[DFT (PBEsol)] CaCO3 (R32): largest longitudinal piezoelectric stress coefficient e = 0.46 C/m², largest longitudinal piezoelectric strain coefficient d = 15.1 pC/N, largest longitudinal piezoelectric voltage coefficient g = 159.5 mV m/N, largest piezoelectric shear coefficient of any cut = 42.4 pC/N, hydrostatic piezoelectric coefficient = 0.0 pC/N, largest coupling k² of a plate's longitudinal thickness vibration = 2.0 %
[DFT (r2SCAN)] Na2BiCuCl6 (R3): largest longitudinal piezoelectric stress coefficient e = 0.20 C/m², largest longitudinal piezoelectric strain coefficient d = 16.5 pC/N, largest longitudinal piezoelectric voltage coefficient g = 274.4 mV m/N, largest piezoelectric shear coefficient of any cut = 19.5 pC/N, hydrostatic piezoelectric coefficient = 5.7 pC/N, largest coupling k² of a plate's longitudinal thickness vibration = 3.5 %